DFT results

Task: estimate the DFT (r2SCAN) result for IrOs2O6 (P42/mnm).
Answer: E_form -1.0 eV/atom

Task: estimate the r2SCAN+rVV10 result for Sn3O4 (Pca21).
Answer: E_form -1.6 eV/atom

Q: What does DFT (r2SCAN) give for NiCuZnGa (F-43m, cubic)?
A: The E_form is -0.2 eV/atom.

Q: What does DFT (r2SCAN) give for Lu3Zr2N2 (P-3m1, trigonal)?
A: The E_form is -1.1 eV/atom.

Task: estimate the r2SCANh result for KBa14Bi6In6IO42 (R-3, rhombohedral).
Answer: E_form -2.1 eV/atom

Q: What does r2SCAN+rVV10 give for RbSc7Ta2B16O2 (R-3m)?
A: The E_form is -1.2 eV/atom.

Q: What does DFT (r2SCAN) give for Ta12Nb3Hg3N7 (C2/m, monoclinic)?
A: The E_form is -0.8 eV/atom.

Q: What does r2SCAN+rVV10 give for HgSn15S16 (Cmc21, orthorhombic)?
A: The E_form is -0.5 eV/atom.

Task: estimate the DFT (r2SCAN) result for LiSi2BO6 (C2).
Answer: E_form -2.8 eV/atom

Q: What does r2SCAN+rVV10 give for Cs2Ag3Cu3Ge8Si6S24 (R3, rhombohedral)?
A: The E_form is -0.6 eV/atom.

Task: estimate the DFT (r2SCAN) result for YHfB4 (P6/mmm).
Answer: E_form -0.9 eV/atom

Task: estimate the DFT (r2SCAN) result for CaLu14W8TcO48 (P1, triclinic).
Answer: E_form -3.2 eV/atom

Task: estimate the DFT (r2SCAN) result for RbTl3Cr2V2Cl12 (Pm).
Answer: E_form -1.5 eV/atom

Task: estimate the DFT (r2SCAN) result for CrTi2O5 (Cmcm, orthorhombic).
Answer: E_form -3.0 eV/atom

Q: What does DFT (r2SCAN) give for Hf2MnHg2 (I4/mmm, tetragonal)?
A: The E_form is 0.0 eV/atom.

Q: What does DFT (r2SCAN) give for Ga12O17 (P63/mmc, hexagonal)?
A: The E_form is -2.0 eV/atom.

Task: estimate the r2SCAN+rVV10 result for Li7VAs4 (C2/c).
Answer: E_form -0.8 eV/atom

Task: estimate the DFT (r2SCAN) result for Sr5NiPt2Zn2 (Cmcm, orthorhombic).
Answer: E_form -0.5 eV/atom

Q: What does DFT (r2SCAN) give for Na3Ga3Te2O12 garnet?
A: The E_form is -1.8 eV/atom.

Task: estimate the DFT (r2SCAN) result for V4AlSi2As5 (Cmm2).
Answer: E_form -0.3 eV/atom

Q: What does DFT (r2SCAN) give for BaCoN (Pnma, orthorhombic)?
A: The E_form is -0.5 eV/atom.

Task: estimate the DFT (r2SCAN) result for HfCoGe (Pnma, orthorhombic).
Answer: E_form -0.6 eV/atom

Task: estimate the DFT (r2SCAN) result for Ti3VC4 (R-3m, rhombohedral).
Answer: E_form -0.9 eV/atom

Task: estimate the DFT (r2SCAN) result for SrCdB2O5 (P21/c, monoclinic).
Answer: E_form -2.5 eV/atom